r2SCAN run on Zr₂Al (No. 140), (0 0 1)-oriented surface finished: work function Φ = 4.4 eV
r2SCAN run on Hf₂ReB₂ (No. 127) finished: net magnetization = 0.0 μB per atom
HSE06+D3 run on RhW₇S₁₆ (No. 38), no spin finished: computed energy band gap = 0.0 eV
r2SCAN run on Ni₃Cu₇ (No. 12) finished: cell volume per atom = 11 Å^3/atom